First-principles data

MgTi₄GaC₂ [P6̄m2, hexagonal]; DFT (r2SCAN); formation enthalpy: -0.69 eV/atom
Ba₂MgZnAs₄ [I4̄m2, tetragonal]; r2SCAN+rVV10; atomic volume: 25.5 Å3/atom
HfCo₄Ru [F4̄3m, cubic]; DFT (r2SCAN); Co–Co nearest-neighbor distance: 2.37 Å; shortest Hf–Co distance: 2.79 Å; shortest Co–Ru distance: 2.80 Å
Zr₂Cu₂Sn [P4/mbm, tetragonal]; DFT (r2SCAN); plasma frequency ωp: 2.11 eV; Fermi velocity vF (rms): 2.77 ×10⁵ m/s; product of resistivity and mean free path: 34.9 ×10⁻¹⁶ Ω m²; ħω_p,min: 1.98 eV; maximum plasma frequency: 2.35 eV; ρλ along the most favorable axis: 28.2 ×10⁻¹⁶ Ω m²
MgCdSe₂ [I4̄2d, tetragonal]; r2SCAN+rVV10; B/G: 3.32; longitudinal speed of sound: 4.03 km s⁻¹; shear wave velocity: 1.87 km s⁻¹; average speed of sound: 2.10 km s⁻¹; ΘD: 208 K; lower limit of lattice thermal conductivity: 0.48 W m⁻¹ K⁻¹
K₄MnS₄ [P4₂/nmc, tetragonal]; r2SCAN+rVV10; magnetization M: 0.33 Bohr magnetons per atom
TiMnFeSi [F4̄3m, cubic]; DFT (r2SCAN); n(Ti 3d) per atom summed over filled states: 3.0; mean energy of the filled titanium 3d states measured from the Fermi level: -2.30 eV; n(Mn 3d) per atom summed over filled states: 6.1; mean energy of the filled manganese 3d states measured from the Fermi level: -1.60 eV; n(Fe 3d) per atom summed over filled states: 7.0; mean energy of the filled iron 3d states measured from the Fermi level: -1.90 eV
K₃SiF₇ [P4/mbm, tetragonal]; r2SCAN shifted to the HSE06 gap; n(0): 1.39; high-frequency relative permittivity: 1.94; RI at 589 nm: 1.40; static electronic birefringence: 0.003; 589 nm birefringence: 0.003; V-number: 130
Ba2RhCu2 [R-3m]; r2SCAN+rVV10; interband contribution to ε2 at 0.5 eV: 53; interband contribution to ε2 at 0.75 eV: 43; interband contribution to ε2 at 1 eV: 25; interband contribution to ε2 at 1.25 eV: 15; interband contribution to ε2 at 1.5 eV: 10; interband contribution to ε2 at 2 eV: 9.0
Y11Pd4Al9 [Cmmm]; DFT (r2SCAN); zz component of the Pd electric-field-gradient tensor in its principal axis system: 15.3 ×10²¹ V/m²; quadrupole asymmetry parameter for palladium: 0.56; Pd quadrupolar coupling constant CQ (absolute value): 244 MHz; maximum palladium nuclear quadrupole resonance (NQR) frequency: 69.5 MHz
CsScO₂ [I4̄2d, tetragonal]; r2SCAN shifted to the HSE06 gap; direct-transition absorption onset at α = 1 × 10⁴ cm⁻¹: 6.00 eV; calculated absorption threshold measured from the band-gap energy: 0.77 eV; direct-transition absorption onset at α = 10 × 10⁴ cm⁻¹: 6.19 eV; optical absorption coefficient for vertical transitions at a wavelength of 589 nm: 0.00 per μm; ideal PCE at 0.5 μm absorber thickness (direct transitions only): 0.0 %
SrPd₂PtAs [P4/nmm, tetragonal]; DFT (r2SCAN); wavelength of the reflectance dip: 460 nm; reflectivity at the bottom of the spectral dip: 43 %
Fe5Co [Cmmm]; DFT (r2SCAN); interband contribution to ε2 at 0.5 eV: 25; interband contribution to ε2 at 0.75 eV: 19; interband contribution to ε2 at 1 eV: 19; interband contribution to ε2 at 1.25 eV: 22; interband contribution to ε2 at 1.5 eV: 21; interband contribution to ε2 at 2 eV: 18
Hg₂SbBr [Pmma, orthorhombic]; r2SCAN+rVV10; convex hull distance ΔE_hull: 35 meV/atom; cohesive energy per atom: 1.66 eV/atom; mass per unit volume: 7.79 g cm⁻³; formation enthalpy with spin-orbit coupling: -0.230 eV/atom
MnAlSi [I4mm, tetragonal]; DFT (r2SCAN); B0: 189 GPa
CaIr₄Ge₂ [P4₂/mnm, tetragonal]; DFT (r2SCAN); atomic volume: 16.5 Å3/atom
CaPt₂Sn [P6₃/mmc, hexagonal]; DFT (r2SCAN); interband contribution to ε2 at 0.5 eV: 73; interband contribution to ε2 at 0.75 eV: 39; interband contribution to ε2 at 1 eV: 18; interband contribution to ε2 at 1.25 eV: 13; interband contribution to ε2 at 1.5 eV: 11; interband contribution to ε2 at 2 eV: 11
K₂AgCl₄ [P4/mmm, tetragonal]; r2SCAN+rVV10; conduction-band effective mass: 7.50 m_e
Rb₂KVCl₆ [C2/m, monoclinic]; r2SCAN+U+rVV10; electron mass parallel to the b-axis: 8.0 m_e; me* at 8° from a: 13 m_e
Sc₁₂Cu₆Ag [Im3̄, cubic]; DFT (r2SCAN); Cu–Cu nearest-neighbor distance: 2.38 Å; shortest Sc–Cu distance: 2.53 Å; shortest Sc–Ag distance: 3.13 Å
MgZrPtAg [F4̄3m, cubic]; DFT (r2SCAN); plasma frequency ωp: 4.62 eV; Fermi velocity vF (rms): 4.87 ×10⁵ m/s; product of resistivity and mean free path: 11.5 ×10⁻¹⁶ Ω m²
CoRh₄Al₅ [P4/mmm, tetragonal]; DFT (r2SCAN); plasma frequency ωp: 4.18 eV; Fermi velocity vF (rms): 6.37 ×10⁵ m/s; product of resistivity and mean free path: 20.3 ×10⁻¹⁶ Ω m²; ħω_p,min: 3.60 eV; maximum plasma frequency: 4.44 eV; ρλ along the most favorable axis: 17.7 ×10⁻¹⁶ Ω m²
Ba2In3Bi2 [C2/m]; r2SCAN+rVV10; plasma frequency ωp: 2.99 eV; Fermi velocity vF (rms): 5.76 ×10⁵ m/s; product of resistivity and mean free path: 33.7 ×10⁻¹⁶ Ω m²; ħω_p,min: 2.09 eV; maximum plasma frequency: 3.69 eV; ρλ along the most favorable axis: 22.8 ×10⁻¹⁶ Ω m²
Y₄AuInO [Cmcm, orthorhombic]; DFT (r2SCAN); O quadrupolar coupling constant CQ (absolute value): 1.62 MHz; maximum oxygen nuclear quadrupole resonance (NQR) frequency: 0.486 MHz
Ba3(BO3)2 [Pnnm]; r2SCAN shifted to the HSE06 gap; refractive index n along [100] at λ = 589 nm: 1.74; b-axis refractive index at 589 nm: 1.72; c-axis refractive index at 589 nm: 1.74 [measured: Ba3(BO3)2 (phase not stated): refractive index = 1.768 (at 589 nm, greatest principal value)]
Y₂Ni₄AuGe₃ [P4̄m2, tetragonal]; DFT (r2SCAN); interband contribution to ε2 at 0.5 eV: 69; interband contribution to ε2 at 0.75 eV: 40; interband contribution to ε2 at 1 eV: 24; interband contribution to ε2 at 1.25 eV: 18; interband contribution to ε2 at 1.5 eV: 15; interband contribution to ε2 at 2 eV: 17
RbGa(SeO₄)₂ [C2/m, monoclinic]; DFT (r2SCAN); shortest Se–O distance: 1.61 Å; shortest Ga–O distance: 1.94 Å; shortest Rb–O distance: 2.95 Å
US4I [P-1]; r2SCAN+rVV10; zz component of the I electric-field-gradient tensor in its principal axis system: 40.7 ×10²¹ V/m²; quadrupole asymmetry parameter for iodine: 0.31; I quadrupolar coupling constant CQ (absolute value): 678 MHz; maximum iodine nuclear quadrupole resonance (NQR) frequency: 200 MHz
BaZn₆Ga₁₂ [R3̄m, rhombohedral]; DFT (r2SCAN); atomic volume: 19.0 Å3/atom
InSb [P4₂/mnm, tetragonal]; r2SCAN+rVV10; Fermi-level DOS including spin-orbit effects: 0.006 per eV per atom
FeTe₆O₁₃ [P1̄, triclinic]; r2SCAN+U; elastic constant C44: 31.5 GPa; elastic constant C55: 31.0 GPa; elastic constant C66: 35.8 GPa; elastic constant C14: 13.7 GPa; elastic constant C15: -1.8 GPa; elastic constant C16: 4.4 GPa
C₁₅H₁₄N₂O₃ [C2/c, monoclinic]; r2SCAN+rVV10 shifted to the HSE06 gap; direct-transition absorption onset at α = 1 × 10⁴ cm⁻¹: 3.88 eV; calculated absorption threshold measured from the band-gap energy: 0.14 eV; direct-transition absorption onset at α = 10 × 10⁴ cm⁻¹: 4.20 eV; optical absorption coefficient for vertical transitions at a wavelength of 589 nm: 0.00 per μm; ideal PCE at 0.5 μm absorber thickness (direct transitions only): 0.2 %